Simulation summary

## SnSSe (P3m1, #156), point defect Nb$_\text{Sn}$ (site 2 of 2), 25% Nb-doped
DFT-LDA results
remark: doubtful
net spin moment of the cell: 0.008 μB
largest spin moment on one atom: 0.004 μB